Simulation summary

lead vanadium chloride PbV2Cl6 (P-31m) by r2SCAN+U+rVV10 → E_above_hull 33 meV per atom, mass per unit volume 3.91 g/cm³, formation energy with SOC -1.477 eV atom⁻¹
Ti2AuAl2 (P4/mbm) by r²SCAN → free-carrier plasma frequency 2.37 eV, Fermi velocity v_F (rms) 3.32 ×10⁵ m/s, ρλ 29.5 ×10⁻¹⁶ Ω m², ω_p,min 1.81 eV, ħω_p (max) 3.20 eV, ρ_0λ along the best axis 16.2 ×10⁻¹⁶ Ω m²
Ta3Cr2Ru (P4/mmm) by r²SCAN → E_f -0.17 eV atom⁻¹
calcium copper neptunium selenide CaCuNpSe3 (Cmcm) by r²SCAN → magnitude of the Np spin magnetic moment with spin-orbit coupling 3.58 μB, net spin magnetic moment including spin–orbit interaction 3.88 μB per formula unit
La-Ni-Rh compound La2Ni3Rh (R-3m) by r²SCAN → free-carrier plasma frequency 3.34 eV, Fermi velocity v_F (rms) 3.26 ×10⁵ m/s, ρλ 15.1 ×10⁻¹⁶ Ω m², ω_p,min 3.16 eV, ħω_p (max) 3.43 eV, ρ_0λ along the best axis 14.3 ×10⁻¹⁶ Ω m²
Cu-In compound Cu2In3 (P-3m1) by r²SCAN → shortest Cu–In bond length 2.71 Å
aluminum tin oxide AlSnO3 (P-31m) by r²SCAN → volume per atom 13.8 A^3/atom
Co3TiP4O16 (Pm) by r2SCAN+U → elastic stiffness constant C11 131 GPa, elastic stiffness constant C12 9.5 GPa, elastic stiffness constant C13 51.3 GPa, elastic stiffness constant C22 154 GPa, elastic stiffness constant C23 8.8 GPa, elastic stiffness constant C33 154 GPa